crystal & space group & case & theory & remark & result \\
\hline
aqueous Ge-O scission with HCl as the etching species (Ge(OH)3-OSiH3 cluster for SiGe oxide) & - & 3 further explicit waters, etchant at 1 mol/L, its parts already together, associative path & DLPNO-CCSD(T)/CBS//B3LYP-D4 plus ωB97M-V/SMD solvation & this method missed its lab check & relative Gibbs energy of the pre-reactive complex (25 °C, separated reactants as zero) 12.9 kJ/mol; Gibbs energy of activation Δ‡G for TS1 measured from the isolated reactants (formation of the Ge-Cl bond, 25 °C) 34.9 kJ/mol; ΔG(INT1, adduct) at 25 °C relative to separated reactants 29.6 kJ/mol; relative Gibbs energy of TS2 (2 H transfers, 25 °C, separated reactants = 0) 39.9 kJ/mol; relative Gibbs energy of the adduct INT2 (25 °C, separated reactants as zero) 36.8 kJ/mol; G(TS3, Ge-O breaking) − ΣG(isolated reactants) at 25 °C 35.0 kJ/mol \\
*BH2 → *BH + *H over Mo(111) & - & - & harmonic transition-state theory on RPBE//rev-vdW-DF2 & - & log10 k_fwd (s⁻¹) at 200 °C 8.7; log10 k_fwd (s⁻¹) at 300 °C 9.5; log10 k_fwd (s⁻¹) at 400 °C 10.1; lg(k_rev/s⁻¹) at 300 °C, site-normalised, unit coverages 8.5 \\
breaking of the Si-N bond of the SiN_x model cluster Si(NHSiH3)(NH2)2-NHSiH3 by the HF/H3O⁺ pair in water & - & 3 further explicit waters, etchant at 1 mol/L, its parts already together, associative path & ωB97M-V/C-PCM//B3LYP-D4 & this method missed its lab check; probably overstates the barrier, as another protonated group would leave first; ωB97M-V's Si-N barriers are far below those from measured etch rates & free energy of activation ΔG_act (25 °C, max. rise from reactants or any prior minimum) 60.6 kJ/mol; log10 of the per-bond transition state theory rate in s⁻¹ at 25 °C with 1 M preformed etchant complex 2.2 \\
AuAl & P21/m & randomly distributed Al_Au substitutional defects, 6.0 per 100 lattice sites, or 12% of the Au sites & PBEsol & the perfect host distorts too; a cell changed shape, which a film might not allow & smallest nearest-neighbour separation between gold atoms 2.81 Å; smallest separation between any gold atom and its nearest aluminum neighbour 2.48 Å; smallest nearest-neighbour separation between aluminum atoms 2.59 Å \\
polar orthorhombic (Pca21) ZrO2 with Ti on 12.5% of the cation sites & - & stress-free, one quasi-random Zr28Ti4O64 cell, uniform polarization reversal through the tetragonal structure & LDA & not checked against measurements & transition-state energy for polarization switching, relative to the initial polar state 41.4 meV per formula unit; energy of the polarization-reversed state with respect to the starting state, for a fixed dopant arrangement 2.5 meV per formula unit; Ps along c (ΔP/2) 57.6 μC cm⁻² \\
Y–O bond cleavage in YF2(H2O)-OY(OH)2(H2O) (a cluster model of Y2O3) by HF2⁻ in aqueous solution & - & 3 further explicit waters, etchant at 1 mol/L, a path on which the metal first binds the new group & ωB97M-V/C-PCM//B3LYP-D4 & this method missed its lab check; in ωB97M-V/SMD it lies below a neighboring minimum, so is no barrier from that side; includes the metal's uptake of water; the metal may hold too few waters; forms with a further bridge, which can be much lower, were left out & G(TS3, Y-O breaking) − ΣG(isolated reactants) at 25 °C -171.5 kJ/mol \\
NbVP & Pnma & r2SCAN structure, axes b < a < c & LAK & - & G/A (ballistic) across (001) 0.574 ×10¹⁵ S/m²; G/A (ballistic) across (100) 0.721 ×10¹⁵ S/m²; G/A (ballistic) across (010) 0.629 ×10¹⁵ S/m²; G/A (ballistic) across (110) 0.652 ×10¹⁵ S/m²; G/A (ballistic) across (101) 0.664 ×10¹⁵ S/m²; G/A (ballistic) across (011) 0.621 ×10¹⁵ S/m² \\
CHOH adsorbed on Co(0001) & - & - & optB88-vdW//rev-vdW-DF2 & the same calculation in rev-vdW-DF2 missed its lab check; some starts fell apart, so it may be short-lived & energy of formation from CH4(g), H2O(g) and H2(g) 1.54 eV \\
gas-phase dissociative ionization e⁻ + Ir(acac)(chd) → Ir(chd)⁺ + acac + 2 e⁻ & - & acac: acetylacetonato, chd: 1,3-cyclohexadiene & B2GP-PLYP-D3(BJ)//ωB97X-D3(BJ) & not checked against measurements & thermochemical threshold at 0 K 11.38 eV \\
Ta2O5 in the amorphous state & - & one Ar atom, at one cell's bottleneck, in a ring of 5 Ta and 5 O atoms, centred 1.99 Å from the nearest atom of the undisturbed glass, closest contact Ar to O 2.47 Å & rev-vdW-DF2 on r²SCAN+rVV10 geometries & not checked against measurements; a learned potential made the glass; bonds of the glass change & ETS − E_gas for permeation (TS: highest point of the easiest path through the glass, gas: free-gas reference state) 3.38 eV; migration barrier from the lowest-energy site to the highest saddle point on the most favorable path through the glass 3.09 eV \\
clean (111) surface of copper & - & reaction Hf(NEtMe)4 → Hf(NEtMe)3* + NEtMe* (Hf(NEtMe)4 = tetrakis(ethylmethylamido)hafnium) at a full inhibitor layer of acetylacetone (enol) (bound by Hacac → C5H7O2* + ½ H2; 2.7 per nm²), less one molecule per cell,, 1.48 nm² cell & optB88-vdW//r²SCAN+rVV10 & not checked against measurements; an unconfirmed saddle; the inhibitors move aside, over an unknown barrier & transition-state energy relative to the separated reactants 0.01 eV; barrier height measured from the adsorbed state 1.45 eV; ΔETS = ETS(with inhibitor) − ETS(without inhibitor), best site on each surface 1.11 eV \\
LaF3 (0001) & - & reaction La(hfac)2* + F* → La vacancy + LaF(hfac)2(g) at a top La atom (originally bonded to 9 F), 1.33 nm² cell & RPBE//r²SCAN+rVV10 & not checked against measurements; a state may be metastable & energy required for desorption of the etch product 0.24 eV \\